{"formula": "Ca15MgGe16N32", "sg": "I-4", "xc": "r2SCANh", "theoretical fundamental gap including spin–orbit effects [eV]": 3.96, "theoretical density [g cm⁻³]": 4.47, "decomposition energy ΔEd (compound minus competing phases) [meV atom⁻¹]": 20}
{"formula": "Cu8InGa7O16", "sg": "C2/m", "xc": "r2SCANh", "theoretical fundamental gap including spin–orbit effects [eV]": 2.03, "theoretical density [g cm⁻³]": 6.37, "decomposition energy ΔEd (compound minus competing phases) [meV atom⁻¹]": 14}
{"formula": "Hf7Ti(CN2)16", "sg": "C2", "xc": "r2SCANh", "theoretical fundamental gap including spin–orbit effects [eV]": 2.87, "theoretical density [g cm⁻³]": 3.63, "decomposition energy ΔEd (compound minus competing phases) [meV atom⁻¹]": 46}
{"formula": "BiAl53N54", "sg": "R3", "xc": "HSE06 hybrid DFT", "theoretical fundamental gap including spin–orbit effects [eV]": 2.65}
{"formula": "AlTi8Nb8Sb7O48", "sg": "P1", "xc": "r2SCANh", "theoretical fundamental gap including spin–orbit effects [eV]": 3.33, "theoretical density [g cm⁻³]": 5.24, "decomposition energy ΔEd (compound minus competing phases) [meV atom⁻¹]": 38}
{"formula": "HgCd7Al8Sb8Te8", "sg": "P1", "xc": "HSEsol", "theoretical fundamental gap including spin–orbit effects [eV]": 1.45, "theoretical density [g cm⁻³]": 5.35, "decomposition energy ΔEd (compound minus competing phases) [meV atom⁻¹]": 14}
{"formula": "SrCa15Bi32O64", "sg": "C2/m", "xc": "HSE06 hybrid DFT", "theoretical fundamental gap including spin–orbit effects [eV]": 2.80}
{"formula": "Gd15LuBi16O48", "sg": "R3", "xc": "HSE06 hybrid DFT", "theoretical fundamental gap including spin–orbit effects [eV]": 3.66}
{"formula": "Sr7CaNb16O32", "sg": "Cm", "xc": "r2SCANh", "theoretical fundamental gap including spin–orbit effects [eV]": 1.88, "theoretical density [g cm⁻³]": 5.95, "decomposition energy ΔEd (compound minus competing phases) [meV atom⁻¹]": 3}
{"formula": "Bi25GaO39", "sg": "P1", "xc": "HSE06 hybrid DFT", "theoretical fundamental gap including spin–orbit effects [eV]": 3.15}
{"formula": "Pb8Ti15SiO48", "sg": "Cm", "xc": "B3LYP", "theoretical fundamental gap including spin–orbit effects [eV]": 2.46, "theoretical density [g cm⁻³]": 6.03, "decomposition energy ΔEd (compound minus competing phases) [meV atom⁻¹]": 69}
{"formula": "LuIn8Ga16Al7O48", "sg": "C2", "xc": "r2SCANh", "theoretical fundamental gap including spin–orbit effects [eV]": 3.61, "theoretical density [g cm⁻³]": 5.91, "decomposition energy ΔEd (compound minus competing phases) [meV atom⁻¹]": 48}
{"formula": "Sc15InTa16O64", "sg": "C2", "xc": "HSE06 hybrid DFT", "theoretical fundamental gap including spin–orbit effects [eV]": 5.71}
{"formula": "PbZn31O16S16", "sg": "C2", "xc": "r2SCANh", "theoretical fundamental gap including spin–orbit effects [eV]": 1.96, "theoretical density [g cm⁻³]": 5.05, "decomposition energy ΔEd (compound minus competing phases) [meV atom⁻¹]": 87}
{"formula": "Zr7GeMo16O64", "sg": "C2/m", "xc": "HSE06 hybrid DFT", "theoretical fundamental gap including spin–orbit effects [eV]": 4.49}
{"formula": "Ba16Hf3ZrTi12O48", "sg": "I4mm", "xc": "HSE06 hybrid DFT", "theoretical fundamental gap including spin–orbit effects [eV]": 3.61, "theoretical density [g cm⁻³]": 6.55, "decomposition energy ΔEd (compound minus competing phases) [meV atom⁻¹]": 8}
{"formula": "Zn16Si8O31Te", "sg": "P1", "xc": "r2SCANh", "theoretical fundamental gap including spin–orbit effects [eV]": 2.35, "theoretical density [g cm⁻³]": 4.82, "decomposition energy ΔEd (compound minus competing phases) [meV atom⁻¹]": 91}
{"formula": "Mg16Ga7AlP8N32", "sg": "Cm", "xc": "r2SCANh", "theoretical fundamental gap including spin–orbit effects [eV]": 4.04, "theoretical density [g cm⁻³]": 3.82, "decomposition energy ΔEd (compound minus competing phases) [meV atom⁻¹]": 36}
{"formula": "ZrTe7Se8O32", "sg": "P1", "xc": "r2SCANh", "theoretical fundamental gap including spin–orbit effects [eV]": 4.08, "theoretical density [g cm⁻³]": 4.77, "decomposition energy ΔEd (compound minus competing phases) [meV atom⁻¹]": 16}
{"formula": "Ga27As25N2", "sg": "P1", "xc": "HSE06 hybrid DFT", "theoretical fundamental gap including spin–orbit effects [eV]": 0.76}
{"formula": "Zn8Ge8MoTe7O48", "sg": "P312", "xc": "r2SCANh", "theoretical fundamental gap including spin–orbit effects [eV]": 3.85, "theoretical density [g cm⁻³]": 6.19, "decomposition energy ΔEd (compound minus competing phases) [meV atom⁻¹]": 28}
{"formula": "CuGa2AsSe2", "sg": "Cm", "xc": "HSE06+D3", "theoretical fundamental gap including spin–orbit effects [eV]": 1.26, "theoretical density [g cm⁻³]": 5.59, "decomposition energy ΔEd (compound minus competing phases) [meV atom⁻¹]": 32}
{"formula": "Cu16Zn8Ge7SiS32", "sg": "P-42m", "xc": "r2SCANh", "theoretical fundamental gap including spin–orbit effects [eV]": 1.58, "theoretical density [g cm⁻³]": 4.36, "decomposition energy ΔEd (compound minus competing phases) [meV atom⁻¹]": 4}
{"formula": "CaZn15Be16Se32", "sg": "I-4", "xc": "B3LYP", "theoretical fundamental gap including spin–orbit effects [eV]": 3.54, "theoretical density [g cm⁻³]": 4.58, "decomposition energy ΔEd (compound minus competing phases) [meV atom⁻¹]": 37}